a single Zn-for-Ir substitution 0.3 Å under the mixed Al–Ir termination of IrAl(110) was studied in r2SCAN+rVV10 on rescaled rev-vdW-DF2 geometries (remark: the same calculation in rev-vdW-DF2 missed its lab check on pure metals), where its ΔE_sub (Zn from Zn(s), Ir to Ir(s)) equals 0.69 eV and its segregation energy ΔE_seg referenced to a like site 4.4 Å beneath the surface (negative values favour this site) equals -1.44 eV.

N substituting for one Cu atom at a depth of 3.5 Å in Al-terminated θ-CuAl2(001) (N displaced from the lattice site after relaxation) was studied in rev-vdW-DF2 (remark: this method missed its lab check on pure metals; metastable, as the impurity lies lower away from the site), where its substitution energy E_sub with NH3 gas minus 3/2 H2 as the N reservoir and solid Cu as the Cu reservoir equals 1.01 eV.

Within RPBE on rescaled rev-vdW-DF2 geometries, substitutional P on one Si site 0.5 Å below the Si-terminated (112) surface of tetragonal MoSi2 (remark: the same calculation in rev-vdW-DF2 missed its lab check on pure metals) is found to have a substitution energy E_sub with PH3 gas minus 3/2 H2 as the P reservoir and solid Si as the Si reservoir of -0.27 eV and a segregation energy ΔE_seg referenced to a like site 4.4 Å beneath the surface (negative values favour this site) of -0.49 eV.

substitutional W at the Mo site 4.1 Å below the Si-terminated Mo3Si(110) surface was studied in rev-vdW-DF2 (remark: this method missed its lab check on pure metals), where its ΔE_sub (W from W(s), Mo to Mo(s)) equals 0.35 eV.

Within rev-vdW-DF2, a single Ru_Al defect 2.8 Å beneath the Al-terminated RuAl(100) surface (remark: this method missed its lab check on pure metals; magnetic, but relaxed without spin) is found to have a ΔE_sub (Ru from Ru(s), Al to Al(s)) of 2.32 eV.

Within rev-vdW-DF2, a single Hf_Al defect 1.1 Å beneath the Al-terminated Al3Ta(110) surface (remark: this method missed its lab check on pure metals) is found to have a ΔE_sub (Hf from Hf(s), Al to Al(s)) of 0.66 eV and a segregation energy ΔE_seg referenced to a like site 4.0 Å beneath the surface (negative values favour this site) of 0.03 eV.

substitutional Mg on the Cu site in amorphous Cu50Ta50 (unweighted average over sites) was studied in DFT-r2SCAN (remark: not checked against measurements; a learned potential made the glass; only 2 sites gave a value), where its E_sub (vs. bulk Mg and bulk Cu) equals 0.80 eV.

Within r2SCAN+rVV10 on rescaled rev-vdW-DF2 geometries, a single B-for-Si substitution 3.8 Å under the mixed Co–Si termination of CoSi2(110) (remark: the same calculation in rev-vdW-DF2 missed its lab check on pure metals) is found to have a substitution energy E_sub with BH3 gas minus 3/2 H2 as the B reservoir and solid Si as the Si reservoir of 0.49 eV.

In in place of one Rh atom 4.5 Å below the stepped Rh(211) surface was studied in BEEF-vdW on rescaled rev-vdW-DF2 geometries (remark: the same calculation in rev-vdW-DF2 missed its lab check on pure metals), where its substitution energy E_sub with InH3 gas minus 3/2 H2 as the In reservoir and solid Rh as the Rh reservoir equals -2.17 eV.

Al in place of one N atom 0.8 Å below the N-terminated ε-TaN(10-11) surface (Al displaced from the lattice site after relaxation) was studied in r2SCAN+rVV10 on rescaled rev-vdW-DF2 geometries (remark: the same calculation in rev-vdW-DF2 missed its lab check on pure metals), where its substitution energy (Al taken from solid Al, N returned to gaseous NH3 minus 3/2 H2) equals 1.37 eV and its segregation energy ΔE_seg referenced to a like site 4.8 Å beneath the surface (negative values favour this site) equals -7.14 eV.

Within r2SCAN+rVV10 on rescaled rev-vdW-DF2 geometries, substitutional N at the Ni site 0.7 Å below the Si-terminated NiSi2(111) surface (N displaced from the lattice site after relaxation) (remark: the same calculation in rev-vdW-DF2 missed its lab check on pure metals) is found to have a substitution energy ΔE_sub (N source: NH3 gas minus 3/2 H2, Ni sink: bulk ferromagnetic Ni) of 3.08 eV.

Within RPBE on rescaled rev-vdW-DF2 geometries, a single Pt_Si defect 0.4 Å beneath the Si-terminated ZrSi2(021) surface (axes c < a < b, Pt relaxes off the site) (remark: the same calculation in rev-vdW-DF2 missed its lab check on pure metals) is found to have a ΔE_sub (Pt from Pt(s), Si to Si(s)) of -1.37 eV and a segregation energy ΔE_seg referenced to a like site 5.3 Å beneath the surface (negative values favour this site) of -1.23 eV.

Within r2SCAN+rVV10 on rescaled rev-vdW-DF2 geometries, a single P-for-Rh substitution 0.2 Å under the mixed Al–Rh termination of RhAl(110) (P displaced from the lattice site after relaxation) (remark: the same calculation in rev-vdW-DF2 missed its lab check on pure metals) is found to have a substitution energy E_sub with PH3 gas minus 3/2 H2 as the P reservoir and solid Rh as the Rh reservoir of 1.47 eV and a segregation energy ΔE_seg referenced to a like site 4.3 Å beneath the surface (negative values favour this site) of -2.26 eV.

Al in place of one W atom 5.1 Å below the Si-terminated tetragonal WSi2(112) surface was studied in BEEF-vdW on rescaled rev-vdW-DF2 geometries (remark: the same calculation in rev-vdW-DF2 missed its lab check on pure metals), where its ΔE_sub (Al from Al(s), W to W(s)) equals 2.25 eV.

Within rev-vdW-DF2, As in place of one Mo atom 4.0 Å below the stepped Mo(321) surface (remark: this method missed its lab check on pure metals) is found to have a substitution energy E_sub with AsH3 gas minus 3/2 H2 as the As reservoir and solid Mo as the Mo reservoir of -0.36 eV.

a single P_Si defect 1.9 Å beneath the Si-terminated NbSi2(10-12) surface was studied in BEEF-vdW on rescaled rev-vdW-DF2 geometries (remark: the same calculation in rev-vdW-DF2 missed its lab check on pure metals), where its substitution energy E_sub with PH3 gas minus 3/2 H2 as the P reservoir and solid Si as the Si reservoir equals -0.53 eV and its segregation energy ΔE_seg referenced to a like site 4.1 Å beneath the surface (negative values favour this site) equals -0.19 eV.

a single platinum atom substituted into the copper lattice 3.7 Å beneath the (110) face was studied in rev-vdW-DF2 (remark: this method missed its lab check on pure metals), where its ΔE_sub (Pt from Pt(s), Cu to Cu(s)) equals -0.57 eV.

a single molybdenum atom substituted into the platinum lattice 4.6 Å beneath the (111) face was studied in r2SCAN+rVV10 on rescaled rev-vdW-DF2 geometries (remark: the same calculation in rev-vdW-DF2 missed its lab check on pure metals), where its ΔE_sub (Mo from Mo(s), Pt to Pt(s)) equals -1.90 eV.

copper incorporated substitutionally at one site in the highest atomic plane of the stepped iridium (211) surface was studied in BEEF-vdW on rescaled rev-vdW-DF2 geometries (remark: the same calculation in rev-vdW-DF2 missed its lab check on pure metals), where its ΔE_sub (Cu from Cu(s), Ir to Ir(s)) equals -0.47 eV and its segregation energy ΔE_seg referenced to a like site 4.6 Å beneath the surface (negative values favour this site) equals -1.03 eV.

Within r2SCAN+rVV10 on rescaled rev-vdW-DF2 geometries, Al in place of one Ti atom in the top plane of the Si/Ti-terminated C54-TiSi2(131) surface (axis convention a < b < c) (remark: the same calculation in rev-vdW-DF2 missed its lab check on pure metals) is found to have a ΔE_sub (Al from Al(s), Ti to Ti(s)) of 0.94 eV and a segregation energy ΔE_seg referenced to a like site 4.6 Å beneath the surface (negative values favour this site) of -1.90 eV.

substitutional Na on the Ta site in amorphous Ru50Ta50 (unweighted average over sites) was studied in PBEsol on r2SCAN geometries (remark: not checked against measurements; a learned potential made the glass; only 2 sites gave a value), where its E_sub (vs. bulk Na and bulk Ta) equals 2.82 eV.

Within r2SCAN+rVV10 on rescaled rev-vdW-DF2 geometries, substitutional Ru at the Ti site 4.0 Å below the Al-terminated Al3Ti(110) surface (remark: the same calculation in rev-vdW-DF2 missed its lab check on pure metals) is found to have a ΔE_sub (Ru from Ru(s), Ti to Ti(s)) of -0.19 eV.

Within RPBE on rescaled rev-vdW-DF2 geometries, a single Sn_Si defect 1.5 Å beneath the Si-terminated IrSi(011) surface (shortest axis b, longest axis c) (remark: the same calculation in rev-vdW-DF2 missed its lab check on pure metals; metastable, as the impurity lies lower away from the site) is found to have a ΔE_sub for host + α-Sn(s) → Sn-substituted host + Si(s) of 1.78 eV.

a single Ge-for-Co substitution 0.2 Å under the mixed Al–Co termination of CoAl(110) was studied in BEEF-vdW on rescaled rev-vdW-DF2 geometries (remark: the same calculation in rev-vdW-DF2 missed its lab check on pure metals), where its Ge-for-Co substitutional energy E_subst (reference states: pure solid Ge, pure ferromagnetic solid Co) equals 0.25 eV and its segregation energy ΔE_seg referenced to a like site 4.1 Å beneath the surface (negative values favour this site) equals -2.50 eV.

Within r2SCAN+rVV10 on rescaled rev-vdW-DF2 geometries, Ru occupying a single Al vacancy 2.7 Å below the γ-TiAl(110) surface with Al termination (indexed on the four-atom unit cell) (remark: the same calculation in rev-vdW-DF2 missed its lab check on pure metals; the slab may have a lower magnetic state) is found to have a ΔE_sub (Ru from Ru(s), Al to Al(s)) of -0.13 eV and a segregation energy ΔE_seg referenced to a like site 5.5 Å beneath the surface (negative values favour this site) of -0.01 eV.

Ta_Al in NiAl(110) (Al/Ni-terminated, site depth 4.2 Å) was studied in RPBE on rescaled rev-vdW-DF2 geometries (remark: the same calculation in rev-vdW-DF2 missed its lab check on pure metals), where its ΔE_sub (Ta from Ta(s), Al to Al(s)) equals 1.28 eV.

a single hafnium atom substituted into the tungsten lattice 2.2 Å beneath the (110) face was studied in r2SCAN+rVV10 on rescaled rev-vdW-DF2 geometries (remark: the same calculation in rev-vdW-DF2 missed its lab check on pure metals), where its ΔE_sub (Hf from Hf(s), W to W(s)) equals -0.21 eV and its segregation energy ΔE_seg referenced to a like site 4.4 Å beneath the surface (negative values favour this site) equals 0.08 eV.

Within RPBE on rescaled rev-vdW-DF2 geometries, a substitutional Pd atom in the top layer of Ru(0001) (remark: the same calculation in rev-vdW-DF2 missed its lab check on pure metals) is found to have a ΔE_sub (Pd from Pd(s), Ru to Ru(s)) of -0.27 eV and a segregation energy ΔE_seg referenced to a like site 4.2 Å beneath the surface (negative values favour this site) of -0.74 eV.

Rh on Ta's site in amorphous Ta36Si14N50 (mean over sites) was studied in PBEsol on r2SCAN geometries (remark: not checked against measurements; a learned potential made the glass; only 1 site gave a value), where its E_sub (vs. bulk Rh and bulk Ta) equals 1.20 eV.

Mo_Ni in NiSi(010) (Ni/Si-terminated, site depth 3.3 Å) (shortest axis b, longest axis c) was studied in rev-vdW-DF2 (remark: this method missed its lab check on pure metals), where its Mo-for-Ni substitutional energy E_subst (reference states: pure solid Mo, pure ferromagnetic solid Ni) equals 1.55 eV and its segregation energy ΔE_seg referenced to a like site 5.0 Å beneath the surface (negative values favour this site) equals -0.15 eV.

Within RPBE on rescaled rev-vdW-DF2 geometries, Ta replacing one Ni atom in the topmost atomic layer of the Ni-terminated (100) surface of δ-Ni2Si (shortest axis b, longest axis c) (remark: the same calculation in rev-vdW-DF2 missed its lab check on pure metals; the clean slab may be magnetic; run without spin, though it may be magnetic) is found to have a Ta-for-Ni substitutional energy E_subst (reference states: pure solid Ta, pure ferromagnetic solid Ni) of 1.53 eV.

Within RPBE on rescaled rev-vdW-DF2 geometries, Ge_Co in FM Co(0001) (site depth 1.9 Å) (remark: the same calculation in rev-vdW-DF2 missed its lab check on pure metals) is found to have a Ge-for-Co substitutional energy E_subst (reference states: pure solid Ge, pure ferromagnetic solid Co) of 0.05 eV and a segregation energy ΔE_seg referenced to a like site 4.0 Å beneath the surface (negative values favour this site) of 0.20 eV.